Simulation summary

* wet-etch step in which HF in water breaks the Si-N bond of the SiCN cluster model SiF3-N(CH3)2, 3 added explicit waters, c(etchant) = 1 mol/L, along the associative path: ωB97M-V/SMD//B3LYP-D4 (remark: this method missed its lab check) G(reactant complex) − G(separated reactants) at 25 °C 31.1 kJ/mol, G(TS1) − G(separated reactants) for Si–F bond formation with H transfer at 25 °C 47.0 kJ/mol, ΔG(INT1, adduct) at 25 °C relative to separated reactants 15.4 kJ/mol, Gibbs free energy change from the separated reactants to the second intermediate, an adduct, at 25 °C -65.8 kJ/mol, G_rel of the 3rd TS (Si-O bond-forming step, T = 25 °C, zero at separated reactants) -53.0 kJ/mol, Gibbs free energy change for forming the third intermediate (adduct) from the isolated reactants at 25 °C -84.9 kJ/mol
* short-circuited VN(111)/Al0.86Sc0.14N(0001)/VN(111) capacitor with a wurtzite film and N-terminated electrodes, 8 cation layers, ordered alloy whose minority cations form zigzag chains, rocksalt VN pseudomorphic to the film, single ferroelectric domain, abrupt junctions: PBEsol with a finer k-mesh on r2SCAN+rVV10 geometries (remark: the same calculation in r2SCAN+rVV10 missed its lab check; an electrode reconstructed; includes any change in the interface's bonding) electron barrier change ΔΦ_n upon polarization switching (away from the electrode minus toward it) -0.14 eV
* C diffusion in bulk W: DFT-PBEsol (remark: the same calculation in r2SCAN missed its lab check) interstitial C migration barrier 1.56 eV
* interstitial F in the subsurface of Si-terminated TaSi2(10-12), F coverage 9.8 atoms/nm² (10 per cell), most weakly bound atom at its most stable site 2.15–4.3 Å below the surface, the rest staying adsorbed: RPBE on rescaled rev-vdW-DF2 geometries (remark: the same calculation in rev-vdW-DF2 missed its lab check on pure metals; the layer reconstructs the surface, and other reconstructions may be lower; metastable, as a structure with a displaced host atom lies lower; reference state: metastable, as a structure with a displaced host atom lies lower) energy relative to the adsorbed state F* 3.40 eV
* amorphous In-Ga-Zn-O (In:Ga:Zn = 3:1:1), In atom (with a share of the trapped electrons; neighbours O at 2.08, 2.14 and 2.17 Å; nearest metal In at 2.93 Å; 5.39 Å from the defect) at interstitial H (charge -1; as a hydroxyl; nearest metals Ga at 2.5 Å, In at 2.6 Å, In at 2.6 Å, Ga at 2.6 Å and In at 3.1 Å): r2SCAN ΔSCF (remark: not checked against measurements; a learned potential made the glass; metals trap two of the electrons, and in HSE06 such forms are almost never as stable as charge +1; without the cell's charged background, about 0.2 eV higher per unit of positive charge) In 3d core-level shift (CLS) from the mean In binding energy in the pristine film -0.02 eV
* an extra Ag atom in amorphous ZrSiO4, mean over cells' lowest sites: DD-PBE0 on r2SCAN geometries (remark: not checked against measurements; a learned potential made the glass; a charge between them is left out, as it didn't stay on the guest) (+1/-1) thermodynamic transition level above the valence band edge 5.25 eV
* subsurface interstitial O in the ferromagnetic Ni(100) slab, 1.8 O/nm², most stable site at a depth of 2.15–4.3 Å: RPBE on rescaled rev-vdW-DF2 geometries (remark: the same calculation in rev-vdW-DF2 missed its lab check on pure metals) energy of absorption of oxygen with respect to gaseous H2O minus H2 (negative when exothermic) 3.03 eV, energy relative to the adsorbed state O* 2.99 eV
* (2×1)-reconstructed Ge(100) surface with each dimer atom capped by one H, C atom (in C6H18N3Ti; bonded to 3 H and N; one of 6 alike) of the adsorbed product of the step Ge-H* + Ti(NMe2)4 → Ge-Ti(NMe2)3* + HNMe2, surface coverage 0.78 nm⁻²: r2SCAN on r2SCAN+rVV10 geometries (remark: the product may have lower forms) ground-state Bader charge of C 0.42 e, Bader atomic charge q(C) in the core-hole final state, hole charge counted -0.74 e, screening electrons gained by the adsorbate with the core hole (Bader count, which overstates charge transfer) 0.19, spread of initial-state C 1s binding-energy shifts over like sites (maximum minus minimum) 0.14 eV
* a-GeO2, one H2O molecule, guest in the most stable position of one cell, its centre 2.51 Å from the nearest atom of the empty glass, nearest guest–host pair H–O at 1.62 Å: PBE0-D3(BJ) on r2SCAN+rVV10 geometries (remark: not checked against measurements; a learned potential made the glass) dissolution energy (referenced to the free gas, negative if favorable) -0.87 eV
* post-reaction complex of the gas-phase protolysis GeCl2(NH2)2 + NH3 → GeCl(NH2)3 + HCl, multiplicity = 1: ωB97X-D3(BJ) Ge–Cl distance (bond broken in the reaction) 3.54 Å, bond order (Mayer) of the Ge–Cl bond broken on going from reactants to products 0.08, H–N distance (bond broken in the reaction) 1.69 Å, bond order (Mayer) of the H–N bond broken on going from reactants to products 0.13, r(Ge–N) for the bond made in the reaction 1.84 Å, Mayer bond order of the Ge–N bond formed in the reaction 1.01
* TiN (space group Fm-3m), rhodium diffusion by exchange with a vacancy, substitutional on the N site, paired with a N vacancy, chemical potentials limited by the elemental phases or spontaneous vacancy formation, competing compounds neglected: optB86b-vdW on r2SCAN geometries (remark: the same calculation in r2SCAN missed its lab check; diffusion in real samples may be far faster) Ti-rich activation energy for diffusion via equilibrium vacancies 3.32 eV, N-rich activation energy for diffusion via equilibrium vacancies 5.83 eV
* amorphous SiO2 capacitor with W(110) electrodes and 1.8 excess O atoms per nm², La on Si's site (3.0 Å into the amorphous SiO2 from the electrode's outer plane; nearest its centre are La at 0.0 Å, O at 2.2 Å and O at 2.4 Å) in a stack: PBEsol on r2SCAN geometries (remark: atoms' shifts narrowly missed their lab check; one small model of the interface; the stack has a lower, rebuilt form; includes a wider rearrangement of the stack; atoms move off their sites) defect-induced initial-state ΔE_B(O 1s) for one atom at a distance of 2.2 Å from the defect center -1.31 eV, defect-induced O 1s core-level binding energy shift (initial-state approximation, single atom at 2.4 Å from the defect centre, lower-valued of 2 groups there) -0.76 eV, initial-state contribution to the defect-induced O 1s binding-energy shift ΔE_B of an individual atom 2.4 Å from the defect center (algebraically higher of 2 distinct shifts at that distance) -0.03 eV, defect-induced ΔE_B(O 1s) (initial state, one atom 2.7 Å from the defect center, 3rd highest of 3 distinct values there) 0.26 eV, initial-state O 1s BE shift due to the defect for the atom with the 2nd highest of 3 distinct values 2.7 Å from its center 0.39 eV, defect-induced ΔE_B(O 1s) (initial state, one atom 2.7 Å from the defect center, highest of 3 distinct values there) 0.92 eV
* monoclinic (P21/c) ZrO2 with La on 9.38% of the cation sites and V on 9.38% of the cation sites, stress-free, one quasi-random Zr26La3V3O64 cell: DFT-PBEsol (remark: not checked against measurements) pseudocubic lattice parameter, shortest axis 5.150 Å, intermediate axis length of the pseudocubic unit cell 5.207 Å, largest pseudocubic lattice parameter 5.379 Å
* intermediate in the gas-phase ligand-exchange reaction Co(CH2CHCH2)(CO)3 + TiCl4 → CoCl(CO)3 + Ti(CH2CHCH2)Cl3, on the singlet surface, new bonds made with the old ones still present: ωB97M-V//ωB97X-D3(BJ) (ωB97X-V for some structures) (remark: not checked against measurements) relative enthalpy at 298 K (vs. separated reactants) 36.0 kJ/mol
* W/Ag(110) (single adatom): transition-state theory on RPBE with r2SCAN+rVV10's prefactor (remark: the same calculation in r2SCAN+rVV10 missed its lab check on barriers; the adatom is metastable, as it's lower once it enters or rearranges the surface) surface-diffusion hop rate per path, second-lowest-barrier direction, 25 °C 9.6e-08 s⁻¹, surface-diffusion hop rate per path, second-lowest-barrier direction, 100 °C 0.00076 s⁻¹, surface-diffusion hop rate per path, second-lowest-barrier direction, 250 °C 21 s⁻¹, surface-diffusion hop rate per path, second-lowest-barrier direction, 400 °C 6200 s⁻¹
* half a monolayer of O in threefold-hollow sites on Mo(110), 2×1, band of the symmetric Mo-N stretch of NH bonded to two Mo and N (mixed with the skeletal bend at NH bonded to two Mo and N; one mode per cell) at the reacting site after the step N2H4 → NHNH2* + H* (N2H4 dissociates at a bond to H), 1.1 nm² per periodic cell: r2SCAN+rVV10 (remark: such values missed their lab check in r2SCAN+rVV10; the product may have lower forms) harmonic frequency 533 cm-1, harmonic frequency ω of the deuterated analog (D for H) 498 cm-1
* monoclinic Ga2O3, complex formed by zirconium at the gallium position and an oxygen vacancy defect, on the 6-fold O-coordinated Ga site (mean Ga–O 2.00 Å) and the 4-fold Ga-coordinated O site (mean O–Ga 2.01 Å), magnetic moment 1 μB in the +2 charge state and 0 μB in the +1 state, metastable configuration for charges +2 and +1: r2SCAN + one-dimensional multiphonon theory with HSE06 coupling (remark: one charge is never the lowest (negative U); the pair isn't bound at some charges; near or past the s-wave limit, so it only shows fast capture; such values missed their lab check badly, and real capture can be far faster) electron capture cross-section σ_n at 300 K via direct multiphonon emission, defect charge q = +2 before capture 7.3e-13 cm²
* (001) BaTiO3/BaSnO3 perovskite SL, 3/1 cation-layer stacking, stress-free: DFT-PBEsol (remark: not checked against measurements) relative energy ΔE referenced to 0.75 perovskite BaTiO3 and 0.25 perovskite BaSnO3 9.1 meV per formula unit
* monoclinic HfO2, complex formed by a hafnium vacancy defect and hydrogen at an interstitial site, M_tot = 0 μ_B at q = +1, M_tot = 1 μ_B at q = 0, metastable state at q = +1: DD-r2SCAN (remark: may be a broken-symmetry spin state; the host also self-traps holes; from an extrapolated curve; such barriers missed their lab check, and real ones can be far lower) E_b,p (classical, CC diagram, q = 0 before capture) 0.05 eV, Marcus barrier height for hole trapping at the defect with charge 0 0.06 eV
* a-InGaO (In:Ga = 1:2), O atom (bonded to 2 In and 1 Ga; 3.61 Å from the defect) at interstitial H (charge -1; as H on metal; nearest metals Ga at 1.6 Å, Ga at 1.8 Å, Ga at 2.9 Å, Ga at 3.1 Å and In at 3.2 Å): DFT-r2SCAN (remark: not checked against measurements; a learned potential made the glass; usually not the lowest form at this charge; includes a lasting rearrangement of the glass; without the cell's charged background, about 0.2 eV higher per unit of positive charge; with the core hole its sign may differ) initial-state O 1s core-level binding energy shift relative to the O average in the defect-free film -0.05 eV, O 1s binding energy shift in the initial-state approximation, relative to the same atom without the defect -0.72 eV
* reaction Cu(P(CH3)3)(acac)(g) + [AlI3]2(g) + 2 H2(g) → CuAl(s) + Al(acac)I2(g) + P(CH3)3(g) + 4 HI(g), acac: acetylacetonate: optB88-vdW//rev-vdW-DF2 (remark: this method missed its lab check, putting depositions too far uphill) reaction energy (electronic) 2.02 eV, Gibbs free energy change at 200 °C for gaseous reactants and products each at 1 bar 0.54 eV, Gibbs free energy change at 300 °C for gaseous reactants and products each at 1 bar 0.27 eV, Gibbs free energy change at 400 °C for gaseous reactants and products each at 1 bar 0.01 eV
* ZrS2-supported PtSSe layer (Se-Pt-S bottom to top) under the AbC AbC → AbC BcA sliding transition, stacking written from the bottom layer up, anion sites capitalized, lattice mismatch fully accommodated by strain: HSE06-D3(BJ) on r2SCAN+rVV10 geometries (remark: not checked against measurements) change in the potential step ΔV = V(vacuum above) − V(vacuum below) 42.4 mV, switchable 2D sheet polarization (half the size of the change in dipole per area normal to the plane) 0.188 pC/m
* CuZn (space group Pm-3m), in tension along [100], other stresses relaxed: DFT-r2SCAN (remark: so low a stress is rough, and there may be a later peak) true stress at 1% elongation 0.23 GPa, true stress at 2.5% elongation 0.64 GPa, true stress at 3.1% elongation 0.76 GPa, true stress at 3.8% elongation 0.86 GPa, true stress at 4.4% elongation 0.85 GPa, true stress at 5% elongation 0.77 GPa
* V/Ir(111) (single adatom): DFT-PBEsol (remark: the same calculation in r2SCAN+rVV10 missed its lab check on barriers) minimum activation energy for surface diffusion by hopping 0.526 eV